First-principles data

Task: estimate the PBEsol+DMFT result for the (10-11) face of ZrFe6Ge6 (P6/mmm) (7.6 Å thin film) (remark: not the ground state).
Answer: largest paramagnetic-state d-shell local moment at long times 1.685 μB and highest instantaneous on-site magnetic moment of the d electrons 2.272 μB

Task: estimate the PBEsol+DMFT result for CrGaB2O6 (R-3).
Answer: largest paramagnetic-state d-shell local moment at long times 2.971 μB and highest instantaneous on-site magnetic moment of the d electrons 3.099 μB

Q: What does PBEsol+DMFT give for a (001)-oriented film of Mn4Al3 (thickness ≈ 10 Å, indexed as {100} in the underlying cubic cell, Cd substituted for the outermost Al)?
A: The largest paramagnetic-state d-shell local moment at long times is 0.957 μB, the highest instantaneous on-site magnetic moment of the d electrons is 2.263 μB and the quasiparticle mass enhancement is 1.978.

Task: estimate the PBEsol+DMFT result for Sc2Co3Pt (P63/mmc).
Answer: largest paramagnetic-state d-shell local moment at long times 0.354 μB and highest instantaneous on-site magnetic moment of the d electrons 1.489 μB